BaAgScSe₃ (space group P2₁/m) was studied in r²SCAN+rVV10, where its field gradient Vzz (Ag) equals 2.36 ×10²¹ V/m², its field gradient's asymmetry (Ag) equals 0.32, its field gradient Vzz (Ba) equals 2.85 ×10²¹ V/m², its field gradient's asymmetry (Ba) equals 0.64, its quadrupole coupling size (Ba) equals 16.3 MHz and its highest NQR line (Ba) equals 8.68 MHz.

CaMn₂Ga₉ (space group P6/mmm) was studied in r2SCAN, where its colour CIELAB (L*) equals 81, its colour CIELAB (a*) equals 2, its colour CIELAB (b*) equals -3 and its colour CIELAB (C*) equals 4.

Within r2SCAN, TaNbFe (space group I4mm) is found to have a site moments (Ta) of -0.29 μB, a site moments (Nb) of -0.35 μB and a site moments (Fe) of 1.94 μB.

AlVO4 (space group Pnc2) was studied in r2SCAN, where its computed least direct gap equals 2.19 eV.